DFT results

NEt3 adsorbed on bare monoclinic WO3(001), coverage 0.92 per nm², intact; r2SCAN+rVV10; closest bonding distance of adsorbate N to surface W 2.69 Å; largest C-N bond length change upon adsorption 0.043 Å; largest C-H bond length change upon adsorption -0.024 Å
gas-phase EI fragmentation pathway InHCl2 + e⁻ → InCl2 + H⁺ + 2e⁻; PBE0-D3(BJ)//ωB97X-D3(BJ) (remark: not checked against measurements); thermodynamic threshold energy at 0 K 16.35 eV
the reaction CH2NH2* → CH2NH* + H* on Mo(110); harmonic transition-state theory on optB88-vdW//rev-vdW-DF2 (remark: the same calculation in rev-vdW-DF2 missed its lab check on barriers); log10(k_f/s⁻¹) at 200 °C 4.4; log10(k_f/s⁻¹) at 300 °C 5.9; log10(k_f/s⁻¹) at 400 °C 6.9; common logarithm of the rate constant of the back reaction in s⁻¹ per site, at 300 °C and unit coverages -2.4
bare Ru(0001) slab, intact adsorbed HI, coverage 0.99 per nm²; r2SCAN on r2SCAN+rVV10 geometries (remark: at best metastable, as a reacted form is lower); work function Φ of the adsorbate/substrate system 4.41 eV
ferroelectric orthorhombic hafnium oxide, interstitial sulfur (S_i) diffusion, path: the lowest for long-range travel along one line, charge -2; DFT-r2SCAN (remark: a rival form or path lies close; not checked against measurements); migration barrier at a hydrostatic volumetric strain of -1.5% 1.028 eV; migration barrier at a hydrostatic volumetric strain of +1.5% 1.055 eV; hopping barrier for (001) biaxial strain of +2% 1.146 eV; activation energy for migration with uniaxial stress along [100] giving -1% strain 1.061 eV; activation energy for migration with uniaxial stress along [100] giving +1% strain 1.040 eV
gaseous ZnH(NEtMe), name: (ethylmethylamido)hydridozinc; ωB97M-V//ωB97X-D3(BJ) (remark: not checked against measurements); vertical ionization energy 7.65 eV; adiabatic IP 7.44 eV
bare Si(100), with buckled dimers (p(2×2)), surface Si atom (bonded to H and 3 Si; 0.3 Å below the adsorbate-free surface's top heavy atom) beside reacted EtSH (split into C2H5S (on Si) and H (on Si)), coverage 0.85 per nm²; r2SCAN ΔSCF on r2SCAN+rVV10 geometries (remark: its lab check passed, but had no case like this; other products may be lower); Si 2p3/2 core ionization energy (relative to the vacuum level of the surface with no adsorbate, calibrated using one experimental peak) 104.30 eV; Si 2p3/2 relative binding energy (substrate line set to zero) 0.06 eV; Si 2p3/2 initial-state shift vs. the substrate line -0.18 eV; core-hole screening contribution to the Si 2p3/2 BE shift relative to the substrate signal 0.24 eV
amorphous SiO2 with 4.1 Si-CH3 groups/nm², C atom (in a molecule with no bond to the surface; bonded to H, C and 2 Co) of intact adsorbed dicobalt hexacarbonyl tert-butylacetylene, coverage 0.69 per nm²; HSE06 ΔSCF on r2SCAN+rVV10 geometries (remark: its lab check passed, but had no case like this; one small patch, and a learned potential made the glass); C 1s core ionization energy (relative to the vacuum level of the surface with no adsorbate, calibrated using one experimental peak) 289.06 eV
isolated system of one neutral beryllium atom and one neutral thallium atom, lowest electronic state found; scalar-relativistic r2SCAN; energy of the HOMO with the atoms 1.6 Å apart -4.79 eV; energy of the HOMO with the atoms 1.8 Å apart -4.54 eV; energy of the HOMO with the atoms 2 Å apart -4.16 eV; energy of the HOMO with the atoms 2.2 Å apart -3.91 eV; energy of the HOMO with the atoms 2.4 Å apart -3.71 eV
the reaction Rh(hfac)* → Rh(CF3C(O)CC(CF3)O)* + H* on Rh(211), hfac: hexafluoroacetylacetonate; rev-vdW-DF2; C-H separation at the saddle point for the dissociating bond 1.67 Å; TS imaginary mode frequency with a frozen slab (absolute value) 831 cm⁻¹; q_Bader(ads) at the TS -0.83 e; zero-point vibrational energy correction to the forward reaction barrier -0.20 eV
gas-phase reaction WO2I → WO2 + I; a collision-limit estimate on PBE0-D3(BJ) with Lindemann falloff (remark: not checked against measurements); log10 of the upper limit to the rate constant in s⁻¹ at 300 °C in 100 Pa of N2 -17.8
(110)-oriented germanium with hydrogen surface termination outside the reaction site, band of the bend of GeH bonded to three Ge (2 modes per cell) at the reacting site after the step SiH3* → SiH* + H2(g) (at two bonded surface atoms (Ge-SiH3 and Ge-H)), 1.4 nm² cell; r2SCAN+rVV10 (remark: not checked against measurements; this method's intensities are noisy on Si and Ge, and weak ones by twofold or more; the product may have lower forms); IR intensity per cell with the field normal to the surface 0.9 km/mol
acid–base equilibrium [WO(OH)(H2O)4]²⁺ ⇌ H⁺ + [WO(OH)2(H2O)3]⁺ in aqueous medium; PBE0-D3(BJ)/SMD//B3LYP-D4 with no outer waters and a literature proton hydration energy (remark: the same calculation in ωB97M-V/SMD missed its lab check; the method's mean absolute error on like measurements is 4.1 log units); negative base-10 logarithm of the acid dissociation constant at 25 °C -6.2
α-Al2O3(0001) slab with a fluorinated surface holding 15.3 F per nm², ligand transfer F* + AlCl3 → Cl* + AlFCl2, which hands Cl to a top Al atom (originally bonded to 3 O and 3 F), 1.37 nm² cell; r2SCAN+rVV10 (remark: a surface atom is also pulled from its site; the product has a lower form); zero-point contribution to the reaction energy with reactants and products both at infinite separation -0.02 eV
aqueous cleavage of the Si-N bond of SiCl(OH)2-NHSiH3 (a cluster model of nitride with leftover Cl) by water, 3 further explicit waters, in pure water, associative path; DLPNO-CCSD(T)/CBS//B3LYP-D4 plus ωB97M-V/SMD solvation (remark: this method missed its lab check); free energy of the product complex with respect to the isolated reactants at 25 °C -17.5 kJ/mol
interstitial H in amorphous Ga2O3, 180-atom sample no. 6; HSE06 (relaxed in HSE06) + transition-state theory with r2SCAN prefactors (remark: a learned potential made the glass; the activation energy is too high, to judge by measurements); log10 of the defect diffusion coefficient in cm²/s at 100 °C, with the Fermi level at the CBM and trapping at charge -1 -23.1; log10 of the defect diffusion coefficient in cm²/s at 200 °C, with the Fermi level at the CBM and trapping at charge -1 -18.7; log10 of the defect diffusion coefficient in cm²/s at 300 °C, with the Fermi level at the CBM and trapping at charge -1 -15.8; log10 of the defect diffusion coefficient in cm²/s at 400 °C, with the Fermi level at the CBM and trapping at charge -1 -13.7
cubic strontium titanate, chromium dopant on a strontium site; DD-RSH-CAM (remark: less sure for a partly filled d or f shell; this method missed its lab check); (1+/3+) thermodynamic transition level above the valence band edge 0.91 eV; (1+/3+) thermodynamic transition level below the conduction band edge 3.35 eV; (0/1+) thermodynamic transition level above the valence band edge 3.28 eV; (0/1+) thermodynamic transition level below the conduction band edge 0.99 eV
hexagonal titanium diboride, r2SCAN structure; r2SCAN + Boltzmann transport with a constant relaxation time (remark: this method missed its lab check on Hall coefficients for a constant mean free path); ordinary low-field Hall coefficient R_H for B ∥ a at 295 K (negative for electrons) -30.9 ×10⁻¹⁰ m³/C; normal Hall coefficient at 295 K in a weak magnetic field parallel to c (negative for n-type conduction) -21.0 ×10⁻¹⁰ m³/C; 295 K ordinary Hall coeff. (low field, avg. over directions, − for electrons, + for holes) -27.6 ×10⁻¹⁰ m³/C
O-atom loss on electron ionization of gaseous CrO2I2 (products: CrOI2⁺ + O + 2 e⁻); ωB97M-V//ωB97X-D3(BJ) (remark: not checked against measurements; unsure, as CCSD(T) disagrees; the double hybrid and the other functionals disagree; a ground state's spin is unsure; spin-contaminated); thermodynamic threshold energy at 0 K 13.10 eV
beta-silicon nitride [#176], germanium dopant on a silicon site, charge -1, spin 1/2, about Cs symmetry, nucleus: Si with 4 N at 1.71 to 1.74 Å, 5.88 Å from the atom with the most spin, mean of 2 alike; PBEsol on HSE06 geometries (remark: this charge is never the stable one; the isotropic part lacks core polarization); isotropic HFCC of ²⁹Si -20.7 MHz; silicon-29 dipolar hyperfine coupling constant (A∥ − A_iso)/2 -0.89 MHz
an isolated pair of neutral Li and I atoms, lowest electronic state found, classical scattering by the repulsive part of the potential, I striking Li at rest, by laboratory energy; scalar-relativistic r2SCAN (remark: not checked against measurements); nuclear stopping cross-section S_n(E) at E = 1929 eV 445 eV Å²; nuclear stopping cross-section S_n(E) at E = 5786 eV 697 eV Å²; nuclear stopping cross-section S_n(E) at E = 19286 eV 971 eV Å²; nuclear stopping cross-section S_n(E) at E = 57858 eV 1150 eV Å²
rhombohedral bismuth telluride [#166], interstitial carbon atom; G₀W₀@r2SCAN + r2SCAN+rVV10 relaxation energies (remark: a lower state may be missing; spin-orbit coupling matters here, and is left out; a charge may not be stable; not converged with the cell's size; not checked against measurements); (3+/4+) thermodynamic transition level above the valence band edge 0.18 eV; (2+/3+) thermodynamic transition level above the valence band edge 0.13 eV
isolated system of one neutral barium atom and one neutral mercury atom, lowest electronic state found, relative to the separate atoms; scalar-relativistic PBE0 (remark: not checked against measurements); interatomic potential at 2.6 Å 1.352 eV; interatomic potential at 2.8 Å 0.762 eV; interatomic potential at 3 Å 0.464 eV; interatomic potential at 3.25 Å 0.136 eV; interatomic potential at 3.5 Å -0.016 eV
F on O's site in amorphous In-Ga oxide (In:Ga = 3:1), at an O site originally bonded to Ga at 1.85 Å, In at 2.17 Å, In at 2.31 Å, In at 2.32 Å, Fermi level at the conduction band minimum, against ½F2 and ½O2; DFT-r2SCAN (remark: a learned potential made the glass; not checked against measurements; one site in one model); charged-state formation energy (q = +1) -0.82 eV